First-principles data

Crystal & Symmetry & System & Theory & Remark & Result \\
\hline
reaction Co(tmeda)(C2H5)Cl* → Co(tmeda)(C2H4)Cl* + H* on Al/Co-terminated CoAl(110) & - & tmeda: tetramethylethylenediamine & harmonic transition-state theory on rev-vdW-DF2 & this method missed its lab check on barriers; the program warned about an electronic state & base-10 logarithm of the forward reaction rate constant in s⁻¹ at 200 °C 11.3; base-10 logarithm of the forward reaction rate constant in s⁻¹ at 300 °C 11.6; base-10 logarithm of the forward reaction rate constant in s⁻¹ at 400 °C 11.8 \\
aqueous SiH(GeH$_{3}$)(OH)-GeH$_{3}$ + F⁻ reaction (Si–Ge cleavage, SiGe cluster model) & - & extra explicit waters: 3, etchant: 1 M, mechanism: associative & ωB97M-V/SMD//B3LYP-D4 & this method missed its lab check & Gibbs free energy of the product complex relative to the separated reactants at 25 °C -49.8 kJ mol⁻¹ \\
amorphous Ta2O5 with 4.7 OH per nm² & - & tricarbonyl(trimethylenemethane)ruthenium adsorbed on a full inhibitor layer of trimethoxy(propyl)silane (bound by Si(nPr)(OMe)3 + H* → SiC5H13O2* + CH4O; 1.6 per nm²), 1.27 nm² cell & rev-vdW-DF2//r2SCAN+rVV10 & not checked against measurements; one patch of a glass that a learned potential made; the slab has a lower form & molecular adsorption energy (negative if bound) -0.62 eV \\
amorphous InGaZnO4 & - & O atom (bonded to 1 In, 1 Ga and 1 Zn at 1.89 to 2.18 Å), defect-free, quenched sample 5 & HSE06 on r2SCAN geometries & such values missed their lab check; a learned potential made the glass & C_Q (e²qQ/h) of ¹⁷O 3.74 MHz \\
amorphous Ga-Zn-O with Ga:Zn = 1:1 & - & O atom (bonded to 1 Ga and 3 Zn; 2.64 Å from the defect) at an O vacancy holding one H (charge +1; as H on metal; the missing O was bonded to 2 Ga and 2 Zn; nearest metals Ga at 1.8 Å, Zn at 2.0 Å, Ga at 2.5 Å, Zn at 2.7 Å and Zn at 2.9 Å) & r²SCAN & such values missed their lab check; a learned potential made the glass & C_Q (e²qQ/h) of ¹⁷O 3.06 MHz; EFG asymmetry parameter η 0.05 \\
amorphous In-Ga-Zn oxide (In:Ga:Zn = 2:1:3) & - & O atom (bonded to 3 In and 1 Zn; to 3 In and 2 Zn without the defect; 3.16 Å from the defect) at an O vacancy (charge 0; the missing O was bonded to 1 In and 2 Zn; nearest metals In at 1.2 Å, Zn at 2.3 Å, Zn at 2.4 Å, In at 3.0 Å and Zn at 3.1 Å) & r²SCAN & not checked against measurements; a learned potential made the glass; includes a lasting rearrangement of the glass; with the core hole its sign may differ & O 1s XPS binding energy shift (initial-state approximation) referenced to the mean of all O sites in the defect-free film 0.18 eV; O 1s binding energy shift without final-state effects, relative to the same atom in the absence of the defect -0.20 eV \\
isolated Cu adatom on Ru(0001) whose top layer contains Ni at a fraction of 1/4 & - & - & r2SCAN+rVV10 & this method missed its lab check on metal adatoms; the added element's arrangement is assumed & adatom adsorption energy E$_{ads}$ (gas-phase atom as zero, negative if bound) -3.560 eV \\
diamond cubic Si & Fd-3m & interstitial Fe next to interstitial H, charge 0, spin 3/2, about Cs symmetry, nucleus: Fe with 9 Si at 2.39 to 2.88 Å, part of the defect and with the most spin & PBEsol on HSE06 geometries & - & site spin magnetisation (Voronoi-cell integration) 2.156 electrons \\
antipolar Pbca phase of HfO$_{2}$ & - & in-plane cell vectors of the polar phase's (001) plane scaled by -2% biaxial strain, own orientation of lowest energy & r2SCAN+rVV10 & - & mean Bader charge on Hf atoms 2.73 e; mean Bader charge on O atoms -1.36 e \\
Mg-doped monoclinic Hf$_{0.5}$Zr$_{0.5}$O$_{2}$ (P21/c) with Mg on 3.12% of cation sites and charge-compensating vacancies on 1.56% of O sites & - & in-plane lattice fixed to the polar phase's (111) plane at +3% biaxial strain, most stable orientation of this phase, one Zr$_{16}$Hf$_{15}$MgO$_{63}$ special quasirandom structure & r2SCAN+rVV10 & - & effective CN of O 3.4; mean bond length around O 2.132 Å \\
the gas-phase reaction BCl2(NiPr2) → BCl2(NHiPr) + propene & - & - & CCSD(T)//PBE0-D3(BJ) & not checked against measurements & reaction enthalpy at 298 K 56.9 kJ mol⁻¹ \\
hexagonal CaGa$_{2}$ & P6$_{3}$/mmc, hexagonal & r2SCAN lattice parameters and atomic positions & LAK & - & ballistic conductance per unit area across the (0001) plane 0.0634 ×10¹⁵ S/m²; ballistic conductance per unit area across the (10$\bar{1}$0) plane 0.101 ×10¹⁵ S/m²; ballistic conductance per unit area across the (11$\bar{2}$0) plane 0.102 ×10¹⁵ S/m²; ballistic conductance per unit area across the (10$\bar{1}$1) plane 0.0943 ×10¹⁵ S/m² \\
(0001)-oriented wurtzite-type Al$_{0.75}$Sc$_{0.25}$N between Zr-terminated ZrB$_{2}$(0001) electrodes at zero bias & - & 8 cation planes thick, ordered alloy with zigzag chains of the rarer cation, AlB2-type ZrB2 strained to fit the film, abrupt single-domain model, at the interface that the polarization points away from & r2SCAN+rVV10 & not checked against measurements & surface density of contacts between the film's Sc and the electrode's Zr 8.4 per nm²; shortest distance from a film scandium atom to an electrode zirconium atom 3.06 Å; mean contact distance d(Sc_film–Zr_electrode) 3.08 Å \\
H–N bond scission in adsorbed NH to give adatoms on Mo(110) precovered with NH at 12.5 nm⁻² & - & surface cell area 1.12 nm² & harmonic transition-state theory on rev-vdW-DF2 & this method missed its lab check on clean surfaces' barriers & log10 of the site-normalized backward rate constant in s⁻¹ at unit coverages, 300 °C -0.1 \\
isolated neutral Y–Pb atom pair & - & state: lowest found, energy reference: free atoms & scalar-relativistic ωB97M-V & not checked against measurements & E$_{int}$ at R = 0.8 Å 732.5 eV; E$_{int}$ at R = 0.9 Å 452.5 eV; E$_{int}$ at R = 1 Å 288.1 eV \\
monoclinic ZrO2 & P21/c & interstitial Zr, charge -1, spin 1/2, about C1 symmetry, nucleus: Zr with 7 O at 2.10 to 2.36 Å and 1 Zr at 2.63 Å, 5.11 Å from the atom with the most spin & r2SCAN on HSE06 geometries & hardly checked against measurements for such a metal; much of the isotropic part may be the PAW potential's error; the isotropic part is numerically unsure by about 3 MHz; the orbital term is left out, and may be large; the isotropic part lacks core polarization; in a test radical the isotropic part was over 25% off the all-electron value & ⁹¹Zr Fermi contact term A$_{iso}$ 15.9 MHz \\
hydroxylated (0001) surface of wurtzite ZnO with 5.6 bridging OH groups per nm² & - & F atom (in C2F3O2; bonded to C; one of 3 alike) of the adsorbed product of the step OH* + CF3COOH → O2CCF3* + H2O, surface concentration Γ = 0.92 nm⁻² & HSE06 ΔSCF on r2SCAN+rVV10 geometries & not checked against measurements; the slab has an unscreened polarization field; the product may have lower forms & F 1s BE shift (reference: F attached to C in CF$_{3}$COOH vapor) -2.47 eV \\
α-cristobalite SiO2(101) with 4.9 single silanols per nm² & - & band of the symmetric C-H stretch of CH2 bonded to C and Si (one mode per cell) at the reacting site after the step O-H* + Si(nPr)Cl3 → O-Si(nPr)Cl2* + HCl, 1.6 nm² cell & GGA-PBEsol & not checked against measurements; the product may have lower forms & out-of-plane IR intensity per cell 0.1 km/mol \\
wurtzite GaN with Mg on 33.3% of the cation sites and Ta on 16.7% of the cation sites & - & stress-free, one quasi-random Ga24Mg16Ta8N48 cell, single domain & r2SCAN+rVV10 & this method missed its lab check & piezoelectric strain coefficient d$_{33}$ 13.7 pm/V; piezoelectric strain coefficient d$_{31}$ -4.7 pm/V; piezoelectric strain coefficient d$_{15}$ -2.8 pm/V; d$_{33}$,f of a substrate-clamped film along the c axis 8.93 pm/V \\
amorphous Ga-Zn oxide (Ga:Zn = 1:2) & - & Zn atom (neighbours O at 1.82, 1.93 and 2.05 Å; nearest metal Zn at 2.51 Å; 2.3 Å from the defect) at an O vacancy (charge +1; the missing O was bonded to 1 Ga and 3 Zn; nearest metals Zn at 2.0 Å, Zn at 2.1 Å, Zn at 2.3 Å, Zn at 3.0 Å and Ga at 3.0 Å) & r²SCAN & not checked against measurements; a learned potential made the glass; the isotropic part lacks core polarization; this form is never the stable one in HSE06 & isotropic part of the ⁶⁷Zn hyperfine interaction 86.0 MHz; principal ⁶⁷Zn hyperfine coupling constant of smallest magnitude 76.0 MHz; ⁶⁷Zn hyperfine coupling A$_{yy}$ (intermediate-magnitude principal value) 81.0 MHz; largest-magnitude principal component of the zinc-67 hyperfine interaction 103 MHz \\
intermediate in the gas-phase ligand metathesis Ga(CH₃)₃ + AlCl₃ → Ga(CH₃)₂Cl + Al(CH₃)Cl₂ & - & singlet, both breaking and forming bonds present & r2SCAN-D4//ωB97X-D3(BJ) & not checked against measurements & enthalpy change from the free reactants at 298 K -105.1 kJ mol⁻¹ \\
a-Al$_{2}$O$_{3}$ with OH coverage of 7.2 nm⁻² & - & surface O atom (bonded to H, and to S of the adsorbate; accepting an H bond from O, donating an H bond to O; 0.1 Å below the adsorbate-free surface's top heavy atom) beside reacted atomic S (turned into HOS (with OH from the slab, on Al)), surface concentration Γ = 0.90 nm⁻² & r2SCAN ΔSCF on r2SCAN+rVV10 geometries & its lab check passed, but had no case like this; one small patch, and a learned potential made the glass; the surface is metastable, as it has a lower form; other products may be lower & E$_{B}$(O 1s) (adsorbate-free surface E$_{vac}$ = 0, calibrated to one experimental line) 537.73 eV; ΔE$_{B}$(O 1s) relative to the substrate line 1.70 eV; O 1s core-level shift excluding final-state screening, relative to the same line of the substrate 1.37 eV; final-state (screening) contribution to the O 1s binding energy shift from the substrate line 0.33 eV \\
the reaction Al(CH3CH(CH2)CH3)(CH3CH(CH3)O)* → Al(CH3CH(CH3)O)* + CH3CH(CH2)CH3* on Al-terminated γ-TiAl(110) & - & - & optB88-vdW//rev-vdW-DF2 & this method puts whole depositions too far uphill & reaction energy E$_{rxn}$, non-interacting separate adsorbates 0.94 eV \\
amorphous MoO$_{3}$ with 4.1 × 10¹⁴ OH/cm² (model of Mo native oxide) & - & reaction Ru(tmm)(CO)3 → Ru(tmm)(CO)2* + CO (Ru(tmm)(CO)3 = tricarbonyl(trimethylenemethane)ruthenium) at a full inhibitor layer of 3-hexyne (bound by hexyne + H* → C6H11*; 2.7 per nm²), 1.46 nm² supercell & r2SCAN+rVV10 & an unconfirmed saddle; one patch of a glass that a learned potential made & d(Ru–O) of the reacting pair at the TS 2.47 Å; d(Ru–C) of the reacting pair at the TS 2.74 Å \\
thermal atomic layer deposition of Rh on Rh(111) using [RhCl(CO)$_{2}$]2 and SiH$_{4}$ & - & doses: 10 Pa for 2 s then 100 Pa for 10 s, with 5 s purges & a mean-field microkinetic model on RPBE//rev-vdW-DF2 (worse than guessing on published processes) & this model missed its lab check; the model has no sink for the precursor's carbon, so any that stays limits growth; some by-products' volatility is assumed; unlimited, CVD-like growth from an endless supply of gas & net number of Rh atoms deposited per unit area per cycle at 300 °C 920 atoms/nm²; net number of Rh atoms deposited per unit area per cycle at 400 °C 2800 atoms/nm² \\
reaction PtCl₄(g) → PtCl₃(g) + Cl(g) & - & - & PBE0-D3(BJ)//ωB97X-D3(BJ) & not checked against measurements & D_0 1.94 eV \\
monoclinic HfO$_{4}$Zr & Pc, monoclinic & Si$_{Hf}$ center, polar orthorhombic phase, Hf and Zr in alternate (001) planes, charge -1, spin 1/2, about C1 symmetry, nucleus: Zr with 7 O at 2.09 to 2.29 Å, 3.34 Å from the atom with the most spin & DD-PBE0 on HSE06 geometries & the isotropic part lacks core polarization & anisotropic component (A∥ − A$_{iso}$)/2 of the ⁹¹Zr hyperfine tensor -0.76 MHz \\
amorphous multicomponent oxide with In, Ga and Zn cations in a mole ratio of 3:1:1 & - & O atom (bonded to 2 In and 1 Ga; 3.28 Å from the defect) at an O vacancy (charge +2; the missing O was bonded to 2 In, 1 Ga and 1 Zn; nearest metals Zn at 2.1 Å, In at 2.5 Å, In at 2.5 Å, Ga at 2.7 Å and In at 3.5 Å) & r²SCAN & such values missed their lab check; a learned potential made the glass; includes a lasting rearrangement of the glass & C_Q (e²qQ/h) of ¹⁷O 2.92 MHz; EFG asymmetry parameter η 0.57 \\
o-phase Hf$_{0.5}$Zr$_{0.5}$O$_{2}$(100) on an amorphous SiO$_{2}$ layer & - & Si atom (bonded to 3 O at 1.62 to 1.65 Å and 1 Si at 2.46 Å; 1.3 Å from the defect's centre; 3.6 Å into the amorphous SiO2 from the interface) at an O vacancy (charge 0; 4.6 Å into the amorphous SiO2 from the interface) in a stack & HSE & one small model of the interface; the alloy is an ordered stand-in & IAO-derived net atomic charge q(Si) in the ground state 1.40 e \\
short-circuited TaN(111)/Hf$_{0.5}$Zr$_{0.5}$O$_{2}$(001)/TaN(111) capacitor with a polar Pca2_1 film and Ta-terminated electrodes & - & 8 cation layers, ordered alloy, rock-salt TaN strained to match the film, abrupt interfaces, single domain, polarization referenced to cubic fluorite & spin-polarized r2SCAN+rVV10 on geometries relaxed without spin & the same calculation in HSE06 missed its lab check; an electrode reconstructed & φ$_{Bn}$ at the interface where P points from the electrode into the film 1.10 eV; electron barrier height for polarization directed toward the interface 1.72 eV; Φ$_{p}$ (P pointing away from the interface) 3.53 eV; hole barrier height for polarization directed toward the interface 2.90 eV \\
the gas-phase dissociative electron attachment e⁻ + RuH(CO)4 → Ru(CO)4 + H⁻ & - & - & B2GP-PLYP-D3(BJ)//ωB97X-D3(BJ) & not checked against measurements & thermodynamic threshold (T = 0 K) 1.61 eV \\
TiN(100) (bare) vs. a-Si$_{3}$N$_{4}$ (NH$_{2}$: 4.3 nm⁻², NH: 4.3 nm⁻²) & - & initial uptake of tricarbonyl(2,3-dimethylbutadiene)ruthenium after the inhibitor ethanol (100 Pa; a full layer wherever it stays), P$_{prec}$ = 10 Pa & transition-state theory on optB88-vdW//r2SCAN+rVV10 (no better than guessing on published processes) & r2SCAN+rVV10 missed its lab check on sticking probabilities; first steps on ideal surfaces, not a film's selectivity; one patch of a glass that a learned potential made; the limits are for a further step that takes 1 s or no time; the slab has a lower form; this approach missed its lab check on selectivity; uptake on Si3N4 is rough; uptake on TiN(100) is rough & lower bound of log10 of the TiN(100)-to-Si$_{3}$N$_{4}$ uptake-rate ratio at 150 °C -15.3; lower bound of log10 of the TiN(100)-to-Si$_{3}$N$_{4}$ uptake-rate ratio at 250 °C -15.4; lower bound of log10 of the TiN(100)-to-Si$_{3}$N$_{4}$ uptake-rate ratio at 350 °C -15.5; upper limit of log10 of the uptake rate on TiN(100) over that on Si$_{3}$N$_{4}$ at 150 °C -9.6; upper limit of log10 of the uptake rate on TiN(100) over that on Si$_{3}$N$_{4}$ at 250 °C -8.2; upper limit of log10 of the uptake rate on TiN(100) over that on Si$_{3}$N$_{4}$ at 350 °C -7.3 \\